Simulation summary

Q: What does HSE06 on r2SCAN geometries give for an In atom (neighbours O at 2.10, 2.11, 2.12, 2.19 and 2.43 Å; nearest metal Ga at 3.33 Å; 2.53 Å from the defect) at an O vacancy (charge +1; the missing O was bonded to 3 In and 1 Ga; nearest metals In at 2.1 Å, In at 2.3 Å, Ga at 2.3 Å, In at 2.5 Å and Ga at 3.4 Å) in amorphous InGaZnO₄ (remark: not checked against measurements; a learned potential made the glass; it may ionize in a larger cell; this method's Ga and In couplings were 30 to 70% too small in two measured radicals; the isotropic part lacks core polarization; this form is never the stable one in HSE06)?
A: The ¹¹⁵In hyperfine tensor average (Axx + Ayy + Azz)/3 is 774 MHz, the A_min(¹¹⁵In) (hyperfine principal value of smallest magnitude) is 772 MHz, the principal hyperfine parameter Aii of ¹¹⁵In (second largest in magnitude) is 773 MHz and the largest-magnitude principal value of the ¹¹⁵In hyperfine tensor is 779 MHz.